interstitial O in non-crystalline In-Zn oxide of metal ratio In:Zn = 1:1, O_a–O_b peroxo species when q = 0, r(O_a–Zn) = 2.12 Å, r(O_a–In) = 2.19 Å, r(O_b–In) = 2.25, 2.34, 2.55 Å; HISS (remark: a learned potential made the glass; not checked against measurements, and a related check on crystals missed; a single hole may be bound too weakly; one site in one model; includes a lasting rearrangement of the glass); effective correlation energy U: -1.32 eV
RuAl in Pm-3m, tantalum diffusing by the vacancy mechanism, Al-site substitutional–vacancy pair, vacancy also on the Al site; RPBE on r2SCAN geometries (remark: the same calculation in r2SCAN missed its lab check; the vacancy wasn't relaxed in its final electronic state); activation energy of diffusion at a fixed vacancy concentration: 3.80 eV
wurtzite MgTe, 180° domain wall, (10-10) wall plane, zigzag IDB*, +3% biaxial strain in the c-plane; LDA on r2SCAN+rVV10 geometries (remark: not checked against measurements); wall energy: 52.4 mJ/m²; barrier for the whole wall to move one step: 115.2 mJ/m²
the reaction CH3NH* → CH3* + NH* on Ni/Si-terminated NiSi(010) (axes b < a < c); RPBE//rev-vdW-DF2 (remark: not checked against measurements); reaction energy (each species adsorbed separately): -0.81 eV
reaction Ir(C2H4)2(Cp)* → Ir(cyclo[CCHCHCHCH])(C2H4)2* + H* on Ir(111); rev-vdW-DF2 (remark: this method missed its lab check; the barrier may be too low, as DFT didn't follow the whole path; no saddle, as the path falls straight to the products); energy of the proposed path's top above the adsorbed reactant: 0.13 eV; energy of the proposed path's top relative to the gas-phase reactant: -0.94 eV
acidic hydrolysis of Si(OH)2F-F with H3O⁺ in aqueous solution (Si–F bond scission), associative attack at 1 molar etchant, with 3 more water molecules included explicitly; ωB97M-V/SMD//B3LYP-D4 (remark: this method missed its lab check; probably too high, as the hydronium must stay beside the bond); electronic energy of the product complex relative to the separated reactants: -2.0 kJ/mol
gaseous MoCl5(NHMe2), name: pentachloro(dimethylamine)molybdenum; ωB97M-V//ωB97X-D3(BJ) (remark: a ground state's spin is unsure); change in the cation's energy on relaxing from the neutral's geometry: -0.10 eV
(0001) surface of β-Si3N4 terminated by NH2 (6.0 nm⁻²) and NH (6.0 nm⁻²), etch step (*N)2(*NH)SiBr + HF(g) → (*N)2(*NH)SiF + HBr(g) (HF replacing Br), simulation box with 1.50 nm² in-plane area; r2SCAN+rVV10 (remark: so low a frequency is only rough); lower bound on the transition state's imaginary frequency: 69 cm-1
Mo in Im-3m, in shear on (123) along [11-1], other stresses relaxed; r2SCAN meta-GGA; distance between the Mo-Mo neighbours that the load stretches most (at 17.5% shear strain): 2.994 Å; distance between the Mo-Mo neighbours that the load stretches most (at 21% shear strain): 3.052 Å; distance between the Mo-Mo neighbours that the load stretches most (at 24.5% shear strain): 3.104 Å; distance between the Mo-Mo neighbours that the load stretches most (at 26.2% shear strain): 3.128 Å; distance between the Mo-Mo neighbours that the load stretches most (at 28% shear strain): 3.149 Å
scission of surface-bound Ti(NH)Cl3 into surface-bound TiCl3 and NH on the N/Ti termination of TiN(100); rev-vdW-DF2 (remark: this method missed its lab check); activation barrier from the adsorbed reactant: 2.50 eV
SiH(NMe2)3 adsorbed on bare Si(100), with buckled dimers (p(2×2)), not dissociated, surface concentration 0.85E14 cm-2; r2SCAN+rVV10 (remark: at best metastable, as a reacted form is lower in r2SCAN+rVV10); shortest bond from adsorbate N to surface Si: 2.00 Å; largest change in Si-N bond length on adsorption: 0.124 Å; largest change in C-N bond length on adsorption: 0.057 Å; largest change in Si-H bond length on adsorption: -0.027 Å
HfZrO4 in P-1, silicon atom occupying a hafnium lattice site (SiHf), ordered alloy; r2SCAN meta-GGA; Bader charge of the Si atom (defect charge +4): 3.31 e; Bader charge of the Si atom (defect charge +3): 3.31 e; Bader charge of the Si atom (defect charge +2): 3.31 e; Bader charge of the Si atom (defect charge 0): 3.27 e; Bader charge of the Si atom (defect charge -1): 2.50 e; Bader charge of the Si atom (defect charge -2): 1.89 e